Formula  System  Functional  Remark  Minimum bond distance r_min(Mo–Mo) [angstrom]  Longest Mo–Mo bond length [angstrom]  Interatomic distance of the Mo-Ni bond (substrate to adsorbate) [angstrom]
bare Mo(110)  surface Mo atom (bonded to 10 Mo, and to Ni of the adsorbate; level with the adsorbate-free surface's top heavy atom) beside intact adsorbed NiCp2, coverage 0.89 per nm²  r2SCAN+rVV10  partly dissociated, with a bond stretched by over 18%; at best metastable, as a reacted form is lower  2.64  3.21  2.81